Simulation summary

compound; symmetry; case; method; remark; defect formation energy [eV]
Pb2CdSe2Te; P-3m1; neutral H interstitial, 24-atom cell, from the pure elements; LDA; doubtful: it includes the strain energy of another functional's geometry; 0.8